With r²SCAN, we obtain for AlGaSb₂(001) contacted by Er an areal energy density of the interface of -2.01 J m-2.
Calculations on YSb on Si(110) with r²SCAN yield an areal energy density of the interface of 1.02 J m-2.
With r²SCAN, we obtain for CdSe(0001) contacted by IrO₂ an areal energy density of the interface of 0.119 J m-2.
With r²SCAN, we obtain for Mo on CdSe(0001) an areal energy density of the interface of 1.17 J m-2.
Calculations on Ni2Si on AlAs(110) with r²SCAN yield an areal energy density of the interface of 1.52 J m-2.
Calculations on Si(001) contacted by CoSi, with interfacial Al with r²SCAN yield an areal energy density of the interface of 1.49 J m-2.
Calculations on GaSb(110) contacted by Ti with r²SCAN yield an areal energy density of the interface of -0.280 J m-2.
Calculations on GaAs(110) contacted by Ga with r²SCAN yield an areal energy density of the interface of 0.668 J m-2.
Calculations on Cd₂SeTe(001) contacted by Cd with r²SCAN yield an areal energy density of the interface of 0.423 J m-2.
Calculations on V on BAs(001) with r²SCAN yield an areal energy density of the interface of 0.563 J m-2.
Calculations on Si(110) contacted by Rh₂Ge with r²SCAN yield an areal energy density of the interface of -1.38 J m-2.
With r²SCAN, we obtain for BP(001) contacted by NiSi an areal energy density of the interface of 1.29 J m-2.